Calculated properties

A scandium interstitial (Sc_i) in ScSr3P3 [P21/c, no. 14] (in the growth environment that most promotes this defect) was studied in r2SCAN+rVV10 with HSE06 band edges (remark: further charges may be stable), where its formation energy with the Fermi level at midgap equals 0.18 eV.